ωB97M-V/SMD//B3LYP-D4 gives HF-induced Si–Si bond scission in the silicon model cluster SiF3–Si(OH)3 in the aqueous phase (1 M etchant, 3 more waters treated explicitly, associative channel) (remark: this method missed its lab check) an Eel(reactant complex) − Eel(separated reactants) of -40.1 kJ mol⁻¹, an electronic energy of the first transition state relative to the separated reactants (Si-F forms, Si-O forms and H transfer) of -13.4 kJ/mol, a ΔE_elec of the first intermediate (adduct) vs. separated reactants of -42.9 kJ mol⁻¹, a ΔEel of the second saddle point vs. separated reactants, Si-Si breaks and H transfer of 8.7 kJ mol⁻¹, a ΔEel(separated reactants → IM2, bond broken and new group on the central atom) of -8.5 kJ mol⁻¹ and an E_elec(TS3, H transfer) − ΣE_elec(isolated reactants) of 2.2 kJ mol⁻¹.